First-principles data

## PbSnTeSe (space group R3m, No. 160)
hybrid DFT (HSE06) results
calculated Eg (direct): 0.43 eV
calculated fundamental gap including spin–orbit effects: 0.00 eV

## Sb2AsSe2 (space group C2/m, No. 12)
r2SCAN+rVV10 results
calculated Eg (direct): 0.31 eV

## M-SmTaO4
hybrid DFT (HSE06) results
remark: 4f levels left out
calculated Eg (direct): 5.89 eV
observed: optical gap = 3.68 eV (diffuse reflectance)

## AgAlTe2 (space group I-42d)
DFT (r2SCAN) results
calculated Eg (direct): 1.69 eV
observed: band gap = 2.27 eV